Ca3SiO (Pm-3m), (100) facet by r²SCAN+rVV10 -> surface energy γ 1.17 J/m²
LiLu2Os (Fm-3m), (111) facet, another cut of the same face by r2SCAN meta-GGA -> surface energy γ 1.28 J/m²
Ni3TiS5 (P3m1), (0001) facet, nonmagnetic calculation by GGA-PBE -> surface energy γ 0.02 J/m²
antiperovskite La3SnN, (100) facet by r²SCAN+rVV10 -> surface energy γ 0.97 J/m²
AgScTiS4 (Imma), (110) facet, another cut of the same face by r²SCAN+rVV10 -> surface energy γ 0.70 J/m²
KY2Ga6 (P6/mmm), (0001) facet by GGA-PBE -> surface energy γ 0.35 J/m²
Na2SnO3 (C2/c), (13-3) facet by r2SCAN meta-GGA -> surface energy γ 0.81 J/m²
3R-CuRhO2, (10-11) facet by r2SCAN meta-GGA -> surface energy γ 1.70 J/m²
Mo3B2S9 (P-62m), (10-10) facet by r²SCAN+rVV10 -> surface energy γ 1.63 J/m²
TaIr (P4/mmm), (100) surface by GGA-PBE -> surface energy γ 2.86 J/m²
K2PdTe2 (Immm), (010) facet by r²SCAN+rVV10 -> surface energy γ 0.47 J/m²
BaGa2Te4 (P4/nbm), (110) facet by r²SCAN+rVV10 -> surface energy γ 0.47 J/m²